compound, system, theory, remark, Arrhenius activation energy of molecular desorption (250 °C) [eV], log10 of the rate constant of molecular desorption in s⁻¹ (150 °C), log10 of the rate constant of molecular desorption in s⁻¹ (250 °C), log10 of the rate constant of molecular desorption in s⁻¹ (350 °C)
a-HfO2 with a surface OH coverage of 6.7 per nm², "tris(methylcyclopentadienyl)yttrium adsorbed on a full inhibitor layer of (dimethylamino)trimethylsilane (bound by SiMe3(NMe2) + H* → SiC3H9* + C2H7N; 2.5 per nm²), lateral cell area: 1.19 nm²", transition-state theory on rev-vdW-DF2//r2SCAN+rVV10, not checked against measurements; one patch of a glass that a learned potential made; with estimated vibrations, 0.64, 10.6, 12.0, 13.0